First-principles data

r2SCAN+rVV10 run on AgAlP₄Sn₂ [I4̄] finished: formation energy = -0.19 eV per atom
r2SCAN+rVV10 run on C₃Cl₂Hf₄ [P3̄m1] finished: formation energy = -1.46 eV per atom
r2SCAN+rVV10 run on rubidium dibromoiodide [Pnma] finished: formation energy = -1.09 eV per atom
r2SCAN run on CuLiO₂Pd [Cmcm] finished: formation energy = -1.04 eV per atom
r2SCAN run on Al₃LaPd₂ [P6/mmm] finished: formation energy = -0.88 eV per atom
r2SCAN run on AsH₂NiSr [P6₃/mmc] finished: formation energy = -0.60 eV per atom
r2SCAN+rVV10 run on Nb6NiPd [Pm-3] finished: formation energy = -0.11 eV per atom
r2SCAN run on LaPd2H2 [P6/mmm] finished: formation energy = -0.60 eV per atom
r2SCAN run on CaCoGeH [P4/nmm] finished: formation energy = -0.47 eV per atom
PBEsol run on LaPdSb [P6₃mc] finished: formation energy = -1.14 eV per atom
r2SCAN+rVV10 run on Br₂HfO [Imm2] finished: formation energy = -2.26 eV per atom
r2SCAN+rVV10 run on HSi₂Ti₂Y₂ [I4/mmm] finished: formation energy = -0.77 eV per atom